Calculated properties

At the scalar-relativistic Hartree-Fock level, the chromium–platinum neutral-atom pair in isolation (lowest-energy state found, with respect to the isolated atoms) (remark: not checked against measurements; lacks spin-orbit coupling, which matters here) shows a two-body interaction energy at 1 Å separation of 149.3 eV, a two-body interaction energy at 1.1 Å separation of 92.89 eV, a two-body interaction energy at 1.2 Å separation of 58.88 eV, a two-body interaction energy at 1.3 Å separation of 38.11 eV, a two-body interaction energy at 1.4 Å separation of 25.16 eV and a two-body interaction energy at 1.5 Å separation of 16.58 eV.

According to HSE06-D3(BJ)//r2SCAN+rVV10, the ligand transfer F* + SiCl4 → Cl* + SiFCl3, which hands Cl to a top Ga atom (originally bonded to 3 F and 2 O) on fluorinated β-Ga2O3(010), with 11.6 F per nm² (1.37 nm² cell) (remark: r2SCAN+rVV10 missed its lab check on barriers; includes a rearrangement after desorption; the surface is metastable, as it has a lower form) has an overall activation energy with desorption included, taken as the largest climb from any state to a later one of 0.42 eV.

At the DFT-r2SCAN level, an O atom (bonded to 3 In; to 4 In without the defect; 3.60 Å from the defect) at an O vacancy holding one H (charge -1; as H on metal; the missing O was bonded to 2 In and 1 Zn; nearest metals In at 1.6 Å, In at 1.8 Å, Zn at 2.2 Å, Zn at 2.6 Å and In at 3.4 Å) in a-InGaZnO$_4$ at a low density of 5.24 g/cm³ (remark: such values missed their lab check; a learned potential made the glass; metals trap two of the electrons, and in HSE06 such forms are almost never as stable as charge +1) shows a ¹⁷O quadrupole coupling C_Q (eQV_zz/h) of 4.84 MHz and a η (EFG) of 0.44.

At the rev-vdW-DF2//r2SCAN+rVV10 level, the etch step (*NH)(*O)2SiF + HF(g) + H2O(g) → (*NH)(*O)SiF2 + *OH + H2O(g) (HF breaking the Si-O back bond, with H2O as the proton's relay; NH in place of one of the site's O neighbours) on α-cristobalite SiO$_2$(101) slab terminated by 4.9 single Si–OH groups per nm² of surface (periodic slab with a lateral area of 1.63 nm²) (remark: not checked against measurements) shows a coadsorption energy E$_{coads}$ of both reactant molecules (negative = bound) of -1.19 eV, an E$_{rxn}$ (non-interacting products minus non-interacting reactants) of 0.25 eV, an energy of reaction for the most favourable site examined, with reactants and products at infinite separation of -0.33 eV and a reaction energy from separated reactants to adsorbed products of -0.42 eV.

At the HSE06 + Boltzmann transport with a constant mean free path level, orthorhombic TaRuB (Pmma) (r²SCAN geometry, b < c < a setting) (remark: the same calculation in r2SCAN missed its lab check; so anisotropic that a polycrystal's value can lie far from the mean) shows a single-band carrier concentration at 295 K from the absolute value of the mean R$_H$ of 2.33 ×10²² cm⁻³ and a Hall mobility at 295 K divided by the mean free path in nm of 1.68 cm²/Vs.

At the scalar-relativistic CCSD(T) level, the boron–mercury neutral-atom pair in isolation (lowest-energy state found, with respect to the isolated atoms) (remark: not checked against measurements) shows a two-body interaction energy at 0.5 Å separation of 657.9 eV, a two-body interaction energy at 0.6 Å separation of 380.8 eV, a two-body interaction energy at 0.7 Å separation of 224.2 eV, a two-body interaction energy at 0.8 Å separation of 133.8 eV, a two-body interaction energy at 0.9 Å separation of 81.81 eV and a two-body interaction energy at 1 Å separation of 51.29 eV.

At the HISS + one-dimensional multiphonon theory with HSE06 coupling level, Bi on Ge's site next to a vacancy of Ge in diamond-cubic Ge (Fd-3m) (net spin 2 μB at charge -1 and 1 μB at charge -2) (remark: the spin is unsure; from an extrapolated curve; such values missed their lab check badly, and real capture can be far faster) shows a direct nonradiative multiphonon electron capture cross section at T = 300 K, initial charge state -1 of 5.8e-20 cm².

According to r2SCAN+rVV10, the band of the Si-Cl stretch of Cl bonded to Si (mixed with the motion of the slab's own bonds; one mode per cell) on Si(111):Cl with one Cl on every atop site (lateral cell size 1.2 nm²) has a harm. freq. of 582 1/cm.

At the PBEsol ΔSCF on HSE06 geometries level, an O atom (bonded to 3 Si at 1.76 to 1.79 Å; 2.5 Å from the defect's centre; 2.3 Å into the Si from the interface) at interstitial H (charge +1; 0.9 Å into the Si from the interface) in a stack of Si$_4$O$_5$N$_2$/Si(001) (remark: atoms' shifts narrowly missed their lab check; one small model of the interface) shows an O 1s core-level shift relative to the same atom in the defect-free structure of 1.99 eV, an initial-state contribution to the O 1s core-level shift relative to the same atom without the defect of 2.17 eV and a final-state relaxation contribution to the O 1s BE shift vs. the same atom with no defect of -0.18 eV.

According to r2SCAN-D4//ωB97X-D3(BJ), the gas-phase dissociative electron attachment e⁻ + CoCp(CNMe) → CoCp⁻ + CNMe (CNMe: methyl isocyanide) (remark: not checked against measurements; a structure keeps a stray imaginary mode) has a 0 K thermochemical threshold energy of 1.53 eV.

According to HSE06 (partly with r2SCAN force constants) + T-matrix and Boltzmann transport, a Fe substitutional on Ga in hexagonal GaN (charge state +1, 4 unpaired electrons, free-carrier scattering neglected, defect concentration 1 × 10²⁰ cm⁻³) (remark: the same calculation in r2SCAN missed its lab check on dopants that give free carriers; the defect's scattering is probably a little low; leaves out scattering by the defect's spin or reorientation; from a small supercell, whose images affect the defect strongly) has a κ$_{lat}$ perpendicular to c at 300 K of 153 W m-1 K-1 and a κ$_{ph}$(300 K) along c of 151 W m-1 K-1.

At the DFT-r2SCAN level, the CsCl-type NiAl(110) / Cl (3.4 atoms/nm²) / CsCl-type NiAl(110) stack (sequence from the lowest layer up, close-packed atomic rows parallel to each other) (remark: an idealized interface; a lower structure may exist) shows a mean Bader net charge q of the Cl atoms in the interfacial layer of -0.82 e, a minimum Cl–Al separation of 2.27 Å and a minimum Cl–Ni separation of 2.24 Å.

At the HISS level, the N dopant at the O site of amorphous In-Zn-O with cation ratio In:Zn = 1:1 (oxygen position formerly bound to zinc at 1.92, 1.96 and 2.04 Å and indium at 2.21 Å, Fermi level at the bottom of the conduction band, relative to half a molecule each of N$_2$ and O$_2$) (remark: a learned potential made the glass; not checked against measurements, and a related check on crystals missed; one site in one model; includes a lasting rearrangement of the glass) shows a ΔE$_f$ (charge +1) of 5.03 eV.

According to rev-vdW-DF2, a lone aluminum adatom on the graphene surface (remark: the same calculation in r2SCAN+rVV10 missed its lab check on barriers) has an E$_d$ (hopping, easiest direction) of 0.093 eV.

According to LAK on r2SCAN geometries, an O atom (bonded to 3 Ga at 1.85 to 1.92 Å) in amorphous In-Ga-Zn oxide (In:Ga:Zn = 1:3:2) (defect-free, quenched sample 1) (remark: such values missed their lab check; a learned potential made the glass) has a ¹⁷O quadrupole coupling C_Q (eQV_zz/h) of 5.05 MHz.

According to DFT-r2SCAN, ZB GaN containing 8.33% calcium and 8.33% zirconium (cation basis) (zero stress, one Ga$_{40}$Ca$_4$Zr$_4$N$_{48}$ special quasirandom structure (SQS)) (remark: not checked against measurements) has an a-axis lattice constant of 4.600 Å.

At the RPBE//rev-vdW-DF2 level, SiHOH* → OH* + SiH* on Mo(110) (remark: not checked against measurements) shows a reaction energy with each species adsorbed separately of -0.05 eV.

According to r2SCAN+rVV10, a free-standing (-101) film of 8 cation layers cut from monoclinic (P21/c) ZrO2 (with 3 HF taken up on each face per 35 Å² cell) (remark: not checked against measurements) has a tensile surface stress along the 5.23 Å in-plane lattice vector (compression negative) of 1.69 N/m, a transverse surface stress (90° to the 5.23 Å cell axis, tensile > 0) of -0.96 N/m and an absolute value of the shear surface stress τ$_{xy}$ with x parallel to the 5.23 Å lattice vector of 0.00 N/m.

At the DFT-r2SCAN level, an extra Ga atom in amorphous hydrogenated SiC (SiC:H) containing 42% H (charge state 0, averaged over cells) (remark: not checked against measurements; the glass is a bond-switching model; charge or spin leaves the guest in some cells) shows an overall barrier to travel 10 Å from the most stable position of 2.11 eV.

According to r2SCAN on r2SCAN+rVV10 geometries, an S atom (bonded to H and C, and to Ir of the surface) of intact adsorbed EtSH on Ir(111)-(2×2) with 0.25 ML of O in fcc sites (at a coverage of 0.98/nm²) has a Bader charge on S in the ground state of 0.15 e, a Bader charge on S in the core-hole state, including the charge of the hole of -0.06 e and an extra electrons in the adsorbate's Bader volumes with the core hole relative to the ground state (overestimate of charge transfer) of 0.63.

According to r2SCAN+rVV10, a nickel film strained to the in-plane lattice constant of bare TaC(100) has a biaxial misfit strain relative to the film's own fcc (100) plane (tensile positive) of 28.5 % and a biaxial misfit strain relative to bcc (100) at equal atomic volume (tensile positive) of 14.5 %.

According to LC-ωPBE-D3(BJ)/SMD//B3LYP-D4, the transformation of Si(NH$_2$)$_3$(OSiH$_3$) + H$_3$PO$_4$ into Si(NH$_2$)$_3$(OP(O)(OH)$_2$) + SiH$_3$(OH) with H2O as the solvent (undissociated solutes at 1 mol L⁻¹ in pure water, no explicit solvent molecules) (remark: checked against only a few measurements) has a ΔG of reaction (25 °C) of -33.9 kJ/mol.

At the HSE06 ΔSCF level, an N atom (bonded to 4 Ga at 1.91 to 1.97 Å; 2.4 Å from the defect's centre; 6.1 Å into the GaN from the interface at the N face (000-1) of GaN) at interstitial H (charge -1; 5.5 Å into the GaN from the interface at the Ga face (0001) of GaN) in a stack of pseudomorphic Al0.25Ga0.75N on GaN(0001) (remark: atoms' shifts narrowly missed their lab check; one small model of the interface; the alloy is an ordered stand-in) shows a N 1s core-level shift relative to the mean binding energy inside defect-free GaN of -0.81 eV.

At the rev-vdW-DF2 level, the reaction Ru(chd)(CO)3* → Ru(CO)3* + chd* on Ru(10-11) (chd: 1,3-cyclohexadiene) (remark: the saddle has no imaginary mode on a rigid slab; the barrier may be too low, as DFT didn't follow the whole path; an earlier saddle may be higher) shows a transition-state Ru–C bond length for the bond being broken of 2.75 Å, a total net Bader charge of the adsorbed species in the TS geometry of -1.18 e and a ZPE difference between transition state and initial state of -0.01 eV.

In the lab, TaC (Fm-3m) shows a = 4.45 Å. At the DFT-r2SCAN level, cubic TaC (Fm-3m) shows a cell parameter a of 4.467 Å.

At the rev-vdW-DF2 level, CH$_3$CH(CH$_2$)CH$_3$* on Al/Co-terminated CoAl(110) (simulation cell of 0.91 nm² in the surface plane) (remark: a forced packing, past saturation) shows a work function at a coverage of 6.6 per nm² of 3.90 eV and an average QTAIM (Bader) charge per adsorbate at 6.6 nm⁻² of -0.47 e.

According to transition-state theory on r2SCAN+rVV10, the reaction N-H* + Ru(chd)(CO)3 → N-Ru(CO)3(chd·H)* (with further changes of bonds; Ru(chd)(CO)3 = tricarbonyl(1,3-cyclohexadiene)ruthenium) on AlN(0001) with 3/4 ML NH$_2$ and 1/4 ML NH$_3$ on the top-layer Al atoms (at a gas pressure of 10 Pa, in a 1.00 nm² simulation cell) (remark: this method missed its lab check on sticking probabilities; includes a surface proton's move; other bonds change too; the polar slab has an unscreened field; the product can fall back, so it assumes a further step that takes 1 s; with estimated vibrations) has a log10 of the net turnover frequency in s⁻¹ at 150 °C, neglecting competing reactions of -29.1, a log10 of the net turnover frequency in s⁻¹ at 250 °C, neglecting competing reactions of -26.1, a log10 of the net turnover frequency in s⁻¹ at 350 °C, neglecting competing reactions of -24.0 and a log10 of the net turnover frequency in s⁻¹ at 450 °C, neglecting competing reactions of -22.6.

At the scalar-relativistic PBE0 level, an isolated pair of neutral Ca and Re atoms (lowest electronic state found, relative to the separate atoms) (remark: not checked against measurements) shows a two-body interaction energy at 0.7 Å separation of 633.1 eV, a two-body interaction energy at 0.8 Å separation of 373.9 eV and a two-body interaction energy at 0.9 Å separation of 225.7 eV.

At the rev-vdW-DF2 level, the surface step MoF$_5$* + Si* ⟶ MoF$_4$* + SiF* on tetragonal MoSi$_2$(112) terminated by Si (remark: this method missed its lab check; further bonds break past the saddle) shows an activation barrier with respect to the separately adsorbed reactants of 0.55 eV.

At the ωB97M-V/C-PCM//B3LYP-D4 level, the cleavage of the Si–C bond in SiF$_3$-CH(SiH$_3$)$_2$ (model cluster for SiC or SiCO) by aqueous HF$_2$⁻ (associative attack at 1 molar etchant, with 3 more water molecules included explicitly) (remark: this method missed its lab check) shows a Gibbs free energy barrier at 25 °C (largest rise from the reactants or any preceding minimum) of 108.1 kJ/mol and a log10 of the Eyring rate constant per bond (s⁻¹) at 25 °C and 1 M etchant of -6.2.

At the rev-vdW-DF2 level, AlCl2I adsorbed on the Al-terminated Al3Ta(110) surface (remark: this method missed its lab check on binding energies) shows a G$_{ads}$ (harmonic), 10 Pa, 200 °C of -1.09 eV, a G$_{ads}$ (harmonic), 10 Pa, 300 °C of -0.82 eV and a G$_{ads}$ (harmonic), 10 Pa, 400 °C of -0.55 eV.

According to r2SCAN+rVV10, the clean W(110) surface after uptake of 3.5 O atoms/nm² (lateral cell area of 0.85 nm²) (remark: from a provisional projection) has a mean ICOHP per O-W bond, added O with 3 W neighbors of -4.15 eV and a ⟨ICOBI⟩(O–W), added O, CN_W = 3 of 0.51.